First-principles data

Formula  Space group  Theory  Average distance from I to its 2 nearest neighbors [Å]  Average distance from Br to its 2 nearest neighbors [Å]
Ti2Cl3IBr2  Pm  PBE+D3(BJ)  2.767  2.563